Simulation summary

crystal  case  functional  remark  initial-state O 1s binding-energy shift (relative to its element's mean in the defect-free film) [eV]  initial-state O 1s binding-energy shift (relative to the same atom without the defect) [eV]
reduced-density amorphous InGaZnO₄ (ρ = 4.75 g cm⁻³)  O atom (bonded to 3 In and 1 Ga; 3.03 Å from the defect) at an O vacancy (charge +2; the missing O was bonded to 3 In and 1 Ga; nearest metals In at 2.4 Å, In at 2.6 Å, Ga at 2.7 Å, In at 3.0 Å and Zn at 3.6 Å)  r²SCAN  not checked against measurements; a learned potential made the glass; the structure isn't a minimum in HSE06; includes a lasting rearrangement of the glass; without the cell's charged background, about 0.2 eV higher per unit of positive charge; with the core hole its sign may differ  0.93  0.52
In-Ga-Zn oxide (amorphous, 2:1:3 metal atomic ratio)  O atom (bonded to 1 In, 1 Ga and 1 Zn; to 1 Ga and 2 Zn without the defect; 2.57 Å from the defect) at an O vacancy (charge +2; the missing O was bonded to 2 In, 1 Ga and 1 Zn; nearest metals In at 2.2 Å, Ga at 2.3 Å, In at 2.3 Å, Zn at 2.9 Å and Zn at 3.4 Å)  r²SCAN  not checked against measurements; a learned potential made the glass; includes a lasting rearrangement of the glass; without the cell's charged background, about 0.2 eV higher per unit of positive charge; with the core hole its sign may differ  0.04  -0.14
In-Ga-Zn oxide (amorphous, 3:1:1 metal atomic ratio)  O atom (bonded to 1 In, 1 Ga and 1 Zn; 2.98 Å from the defect) at an O vacancy (charge 0; the missing O was bonded to 2 In and 1 Zn; nearest metals In at 2.0 Å, Zn at 2.1 Å, In at 2.6 Å, In at 2.7 Å and Ga at 3.4 Å)  r²SCAN  not checked against measurements; a learned potential made the glass; it may ionize in a larger cell; with the core hole its sign may differ  -0.07  0.13
Ga₂O₃ (amorphous)  O atom (bonded to 3 Ga; 3.24 Å from the defect) at interstitial H (charge -1; as H on metal; nearest metals Ga at 1.6 Å, Ga at 2.3 Å, Ga at 2.6 Å, Ga at 2.7 Å and Ga at 3.1 Å)  r²SCAN  not checked against measurements; a learned potential made the glass; usually not the lowest form at this charge; includes a lasting rearrangement of the glass; without the cell's charged background, about 0.2 eV higher per unit of positive charge; with the core hole its sign may differ  0.67  0.35
In-Ga-Zn oxide (amorphous, 1:3:2 metal atomic ratio)  O atom (bonded to 1 In, 1 Ga and 1 Zn; 2.77 Å from the defect) at an O vacancy holding two H (charge +2; as one H on metal and a hydroxyl; the missing O was bonded to 2 Ga and 1 Zn; nearest metals Ga at 1.7 Å, Zn at 1.9 Å, Ga at 2.5 Å, Ga at 3.1 Å and In at 3.5 Å)  r²SCAN  not checked against measurements; a learned potential made the glass; without the cell's charged background, about 0.2 eV higher per unit of positive charge; with the core hole its sign may differ  -0.01  0.05
In-Ga-Zn oxide (amorphous, 1:1:2 metal atomic ratio)  O atom (bonded to 4 Zn; 3.04 Å from the defect) at an O vacancy holding one H (charge +1; as H on metal; the missing O was bonded to 2 In and 2 Zn; nearest metals Zn at 1.8 Å, In at 2.1 Å, In at 2.3 Å, Zn at 2.5 Å and In at 3.1 Å)  r²SCAN  not checked against measurements; a learned potential made the glass; without the cell's charged background, about 0.2 eV higher per unit of positive charge; with the core hole its sign may differ  0.07  0.07
non-crystalline In-Ga oxide of metal composition In:Ga = 1:1  O atom (bonded to 3 In and 1 Ga; 3.82 Å from the defect) at interstitial H (charge +1; as a hydroxyl; nearest metals In at 2.6 Å, Ga at 2.8 Å, In at 2.8 Å, Ga at 3.0 Å and Ga at 3.0 Å)  r²SCAN  not checked against measurements; a learned potential made the glass; without the cell's charged background, about 0.2 eV higher per unit of positive charge; with the core hole its sign may differ  1.36  0.71
non-crystalline In-Zn oxide of metal composition In:Zn = 1:3  O atom (bonded to 4 Zn; 3.37 Å from the defect) at an O vacancy (charge +2; the missing O was bonded to 1 In and 3 Zn; nearest metals In at 2.1 Å, Zn at 2.3 Å, Zn at 2.7 Å, Zn at 3.1 Å and Zn at 3.2 Å)  r²SCAN  not checked against measurements; a learned potential made the glass; without the cell's charged background, about 0.2 eV higher per unit of positive charge; with the core hole its sign may differ  0.51  0.37
amorphous In-Ga oxide (In:Ga = 3:1)  O atom (bonded to 1 In and 2 Ga; 3.18 Å from the defect) at an O vacancy holding one H (charge +1; as H on metal; the missing O was bonded to 3 In and 1 Ga; nearest metals In at 2.1 Å, In at 2.4 Å, In at 2.5 Å, Ga at 3.2 Å and Ga at 3.4 Å)  r²SCAN  not checked against measurements; a learned potential made the glass; includes a lasting rearrangement of the glass; without the cell's charged background, about 0.2 eV higher per unit of positive charge; with the core hole its sign may differ  0.26  0.22
In-Ga-Zn oxide (amorphous, 2:1:1 metal atomic ratio)  O atom (bonded to 1 In, 1 Ga and 1 Zn; 3.42 Å from the defect) at interstitial H (charge -1; as a hydroxyl; nearest metals Zn at 2.1 Å, Zn at 2.3 Å, Ga at 2.3 Å, In at 2.7 Å and In at 3.0 Å)  r²SCAN  not checked against measurements; a learned potential made the glass; it may ionize in a larger cell; metals trap two of the electrons, and in HSE06 such forms are almost never as stable as charge +1; without the cell's charged background, about 0.2 eV higher per unit of positive charge; with the core hole its sign may differ  -0.44  -0.17
In-Ga-Zn oxide (amorphous, 4:2:3 metal atomic ratio)  O atom (bonded to 2 In, 1 Ga and 1 Zn; 3.98 Å from the defect) at an O vacancy holding one H (charge +1; as H on metal; the missing O was bonded to 2 In and 1 Ga; nearest metals Ga at 1.6 Å, In at 2.1 Å, In at 2.9 Å, In at 3.1 Å and Ga at 3.2 Å)  r²SCAN  not checked against measurements; a learned potential made the glass; without the cell's charged background, about 0.2 eV higher per unit of positive charge; with the core hole its sign may differ  -0.15  -0.08
non-crystalline Ga-Zn oxide of metal composition Ga:Zn = 5:1  O atom (bonded to 2 Ga and 1 Zn; 3.22 Å from the defect) at an O vacancy (charge 0; the missing O was bonded to 3 Ga; nearest metals Ga at 1.5 Å, Ga at 1.9 Å, Ga at 2.5 Å, Ga at 3.1 Å and Ga at 3.5 Å)  r²SCAN  not checked against measurements; a learned potential made the glass; with the core hole its sign may differ  -0.51  -0.30